Calculated properties

| formula | system | method | remark | result |
|---|---|---|---|---|
| N_O with an additional F near the a-SiO<sub>2</sub>/a-InGaZnO<sub>4</sub> interface, model 2 | d<sub>int</sub> = 3.5 Å (in a-InGaZnO<sub>4</sub>, from interface #1) | r2SCAN meta-GGA | one site in one model; one charge is only metastable; the glass itself may hold the carrier; includes a wider rearrangement of the stack; the same calculation in HSE06 missed its lab check | +1/0 CTL referenced to the VBM of amorphous InGaZnO<sub>4</sub> 1.72 eV; 0/-1 CTL referenced to the VBM of amorphous InGaZnO<sub>4</sub> 1.61 eV |
| interstitial O near the interface of amorphous Al2O3 on amorphous InGaZnO4 | 1.5 Å into the amorphous InGaZnO4 from interface 1, bonded to 1 O at charge +2, bonded to 1 Al + 1 Ga at charge -2 | HSE06 hybrid DFT | one site in one model; a metastable level; the glass itself may hold the carrier; includes a wider rearrangement of the stack; not converged with the cell's size; this method missed its lab check | +1/0 CTL referenced to the VBM of amorphous InGaZnO<sub>4</sub> 1.88 eV; separation between the amorphous InGaZnO<sub>4</sub> conduction-band edge and the +1/0 trap level, E<sub>C</sub> − E<sub>t</sub> 0.75 eV; +1/0 CTL referenced to the VBM of amorphous Al<sub>2</sub>O<sub>3</sub> 1.47 eV; separation between the amorphous Al<sub>2</sub>O<sub>3</sub> conduction-band edge and the +1/0 trap level, E<sub>C</sub> − E<sub>t</sub> 3.96 eV |